Calculated properties

[HSE06] K2HgCl4 [C2/m], (001) surface, 20.6 Å film: avg. NN distance r_NN = 2.763 Å, vertical distance between the film's topmost and bottommost nuclei = 18.15 Å, minimum interatomic distance = 2.397 Å